First-principles data

- monoclinic HfO₂ [P2₁/c, no. 14], N_O-Si_Hf complex, charge -1, on the O site with 4 Hf at 2.14 to 2.25 Å, atom: Hf with 6 O at 2.07 to 2.27 Å and 1 N at 2.30 Å, 2.3 Å from the defect: PBEsol ΔSCF on r²SCAN geometries (remark: such values missed their lab check, which had only other elements; the frozen core may make Hf's shifts 10 to 20% too large) change in hafnium 4f binding energy from its perfect-crystal value -0.39 eV
- HfSiO4 [I41/amd], Sb on Hf's site, charge +1, atom: Hf with 8 O at 2.10 to 2.31 Å, 3.6 Å from the defect: HSE06 ΔSCF on r²SCAN geometries (remark: such values missed their lab check, which had only other elements; the frozen core may make Hf's shifts 10 to 20% too large) change in hafnium 4f binding energy from its perfect-crystal value 0.28 eV
- HfZrO₄ [Pc, no. 7], point defect La_Zr, polar orthorhombic phase, Hf and Zr in alternate (001) planes, charge -1, atom: Hf with 7 O at 2.01 to 2.32 Å, 3.7 Å from the defect: PBEsol ΔSCF on r²SCAN geometries (remark: such values missed their lab check, which had only other elements; the frozen core may make Hf's shifts 10 to 20% too large) change in hafnium 4f binding energy from its perfect-crystal value -0.28 eV
- orthorhombic-phase (100) Hf₀.₅Zr₀.₅O₂ on top of a-SiO₂, Hf atom (bonded to 6 O at 2.05 to 2.10 Å; 2.2 Å from the defect's centre; 4.1 Å into the orthorhombic Hf0.5Zr0.5O2 from the interface) at an O vacancy (charge +2; 5.7 Å into the orthorhombic Hf0.5Zr0.5O2 from the interface) in a stack: r²SCAN ΔSCF on HSE06 geometries (remark: atoms' shifts narrowly missed their lab check; one small model of the interface; the alloy is an ordered stand-in; atoms move off their sites; the defect has rebonded away from its first site; the frozen core made Hf's shifts 21% too large in test molecules) ΔBE (Hf 4f, same atom, with defect minus without) 0.42 eV
- amorphous HfO₂ film on amorphous Al₂O₃, Hf atom (bonded to 6 O at 1.92 to 2.23 Å; 3.0 Å from the defect's centre; 5.9 Å into the amorphous HfO2 from the interface) at interstitial H (charge +1; 4.7 Å into the amorphous HfO2 from the interface) in a stack: r²SCAN ΔSCF on HSE06 geometries (remark: atoms' shifts narrowly missed their lab check; one small model of the interface; the frozen core made Hf's shifts 21% too large in test molecules) ΔBE (Hf 4f, same atom, with defect minus without) 0.15 eV
- monoclinic HfO₂(010) slab contacted on both sides by TiN(001), with a surplus of 3.7 O atoms nm⁻², Hf atom (bonded to 5 O at 1.90 to 2.31 Å; 2.3 Å from the defect's centre; 3.0 Å into the monoclinic HfO2(010) from the electrode's outer plane) at an O vacancy (2.0 Å into the monoclinic HfO2(010) from the electrode's outer plane) in a stack: r²SCAN ΔSCF (remark: atoms' shifts narrowly missed their lab check; one small model of the interface; a lower structure may be missing; a final state screened by an electron from the metal, up to 1 eV under the poorly screened one; the frozen core made Hf's shifts 21% too large in test molecules) ΔBE (Hf 4f, same atom, with defect minus without) -0.05 eV
- HfO₂/SiO₂ (IL)/Si(110), Hf atom (bonded to 6 O at 1.97 to 2.26 Å; bonded to the added O; 0.3 Å into the amorphous SiO2 from the SiO2/HfO2 interface nearest the channel's lower face) at interstitial O (charge -2; 0.8 Å into the amorphous HfO2 from the SiO2/HfO2 interface nearest the channel's lower face) in a stack: HSE06 ΔSCF (remark: atoms' shifts narrowly missed their lab check; one small model of the interface; includes a wider rearrangement of the stack; without the defect, a final state kept from drawing electrons into an empty level; a final state kept from drawing electrons into an empty level; the frozen core made Hf's shifts 21% too large in test molecules) ΔBE (Hf 4f, same atom, with defect minus without) -0.78 eV
- amorphous HfO2 on monolayer WSe2, Hf atom (bonded to 1 F at 1.91 Å and 7 O at 2.06 to 2.66 Å; bonded to the added F; 2.7 Å into the amorphous HfO2 from the interface) at an O dangling bond (backed by one Hf) with F in place of the O (charge 0; 1.3 Å into the amorphous HfO2 from the interface) in a stack: HSE06 ΔSCF on HSE06+D3(BJ) geometries (remark: atoms' shifts narrowly missed their lab check; one small model of the interface; the frozen core made Hf's shifts 21% too large in test molecules) ΔBE (Hf 4f, same atom, with defect minus without) 0.35 eV